Simulation summary

According to r²SCAN+U, rhombohedral MoVF$_{6}$ in R-3 (absolute temperature 300 K) has a 50% quantile of the κ$_{L}$-weighted phonon frequency distribution of 66 cm⁻¹ and a 90% quantile of the κ$_{L}$-weighted phonon frequency distribution of 180 cm⁻¹.